Calculated properties

crystal, symmetry, system, method, remark, result
Ru, "P63/mmc, No. 194", "cleavage along a (0001) plane doped with Zn at Ru sites, Γ_Zn = 3.95 nm⁻² (1 per 4 primitive 2D cells), cell charge q = 0, cleaved between atomic planes spaced by 2.13 Å", r2SCAN, r2SCAN probably overstates the clean faces' magnetism, unrelaxed E_sep (opening δ = 0.25 Å) 0.423 J/m2; unrelaxed E_sep (opening δ = 0.45 Å) 1.038 J/m2; unrelaxed E_sep (opening δ = 0.55 Å) 1.379 J/m2; unrelaxed E_sep (opening δ = 0.65 Å) 1.718 J/m2; unrelaxed E_sep (opening δ = 0.9 Å) 2.512 J/m2; unrelaxed E_sep (opening δ = 1.4 Å) 3.702 J/m2
Ti-alloyed polar Pca2₁ ZrO2 with Ti on 12.5% of cation sites, -, "lattice-matched to the polar phase's (111) plane under 0% biaxial strain, own minimum-energy orientation, cation disorder from a single Zr28Ti4O64 SQS", r2SCAN+rVV10, not checked against measurements, shortest cell edge in the pseudocubic setting 5.008 Å; intermediate pseudo-cubic cell parameter 5.054 Å; longest pseudocubic lattice constant 5.267 Å
CuAl2, I4/mcm, "free-standing 0.8 nm thick (100) film, 8 atomic layers, both faces Al-terminated and cut 1.09 Å above the next Al layer, with 3.5 H atoms/nm² adsorbed in an ordered layer on the top face", r2SCAN, -, perpendicular offset Δz of H above the highest-lying atom of the film 1.55 Å; shortest H–Al adsorbate–substrate distance 1.59 Å
interstitial O in amorphous In-Ga-Zn oxide (In:Ga:Zn = 1:1:2), -, "charge 0, as a peroxide ion, with O bonded to Ga at 1.93 Å, Zn at 2.04 Å, and O bonded to Ga at 1.89 Å, Zn at 1.97 Å", r2SCAN, a learned potential made the glass; the holes would rather be in the valence band, oxygen–oxygen bond length 1.480 Å; highest harmonic vibrational frequency of the defect atoms (host fixed) 866 cm⁻¹; average partial charge of that oxygen from Bader analysis -0.70 e